Computed values

monoclinic ordered Mg0.125Cd0.375Zn0.5O in No. 6, Ga dopant on a Cd site (site 3 of 3), 1 of 6 replaced by HSE => substitution energy E_sub -1.59 eV
trigonal ordered In0.875Ga0.125P0.75As0.25 in No. 156, Sn dopant on an In site (site 7 of 7), 1 of 21 replaced by r²SCAN (remark: doubtful) => substitution energy E_sub 1.18 eV
tetragonal TiTaNiAu in No. 99, Co dopant on a Ni site, 1 of 8 replaced by MACE-MPA-0 (machine-learned potential) => substitution energy E_sub 0.30 eV
tetragonal Fe4AlSi3 in No. 123, Sn dopant on an Al site, 1 of 4 replaced by r2SCAN+SOC => substitution energy E_sub 3.01 eV